DFT results

A substitutional vanadium impurity at the Si site in pentaniobium trisilicide (Nb5Si3) in P6_3/mcm, hexagonal (1-in-12 replacement) was studied in DFT-r2SCAN, where its substitution energy equals 2.36 eV. S substituting for P (site 4 of 4) in B3P2Sb in P3m1 (1 in 16) was studied in DFT (LDA) (remark: doubtful: it includes the strain energy of another functional's geometry), where its substitution energy equals 1.32 eV. A substitutional Pb impurity at the Bi site (PbBi) in RhPdBi4 in P4/mmm, tetragonal (1-in-16 replacement) was studied in r²SCAN+rVV10+SOC (remark: doubtful: it includes the strain energy of another functional's geometry), where its substitution energy equals 0.14 eV. Within DFT-HSE06, a substitutional Sb impurity at the Te site (SbTe) (site 2 of 3) in Zn4STe3 in P3m1, trigonal (1-in-12 replacement) (remark: doubtful: it includes the strain energy of another functional's geometry) is found to have a substitution energy of 1.80 eV. Within rev-vdW-DF2, a substitutional W impurity at the Pd site (WPd) in B2 PdAl in Pm-3m, cubic (1-in-16 replacement) (remark: doubtful: it includes the strain energy of another functional's geometry) is found to have a substitution energy of 2.35 eV. A substitutional Ta impurity at the In site (TaIn) in Cu3Au-type Pt3In (1-in-8 replacement) was studied in r²SCAN+SOC, where its substitution energy equals -2.17 eV. Within DFT (LDA), a substitutional Bi impurity at the Sb site (BiSb) (next to 3 S and 3 Te) in Sb2S2Te in R3m, rhombohedral (1-in-14 replacement) (remark: doubtful: it includes the strain energy of another functional's geometry) is found to have a substitution energy of 0.54 eV. Within DFT-HSE06, Rh substituting for Zn in orthorhombic ZnSiN2 in Pna21 (1 in 8) (remark: doubtful: it includes the strain energy of another functional's geometry) is found to have a substitution energy of 2.98 eV. Within DFT-PBEsol, Bi substituting for Te (site 1 of 2) in Pb5S2Te3 in C2/m (1 in 9) is found to have a substitution energy of 1.59 eV. Pb substituting for Si in TcSi in P213 (1 in 16) was studied in optB86b-vdW (remark: doubtful: it includes the strain energy of another functional's geometry), where its substitution energy equals 3.43 eV. A substitutional Au impurity at the Cu site (AuCu) (site 2 of 3) in Y6CoCu5 in C2/m, monoclinic (1-in-10 replacement) was studied in PET-OMat-S (machine-learned potential), where its substitution energy equals -1.18 eV. In substituting for Pd (site 3 of 3) in La2Pd4GaAs3 in C222 (1 in 12) was studied in MS-PBEl (remark: doubtful: it includes the strain energy of another functional's geometry), where its substitution energy equals 1.72 eV. Al substituting for Ge in Na2In2GeSe6 in Cc (1 in 4) was studied in MACE-MPA-0+D3(BJ) (machine-learned potential), where its substitution energy equals -1.04 eV. Within DFT-r2SCAN, a substitutional Si impurity at the Al site (SiAl) (3-fold site) in PdAl3 in P2_1/m, monoclinic (1-in-36 replacement) is found to have a substitution energy of 1.28 eV. A substitutional Cd impurity at the Na site (CdNa) (site 1 of 2) in Na2AcYSe4 in P2/m, monoclinic (1-in-8 replacement) was studied in DFT-PBEsol, where its substitution energy equals 2.25 eV. Within rMS-RPBEl, S substituting for P in RbK2P in Fm-3m (1 in 8) (remark: doubtful) is found to have a substitution energy of -0.56 eV.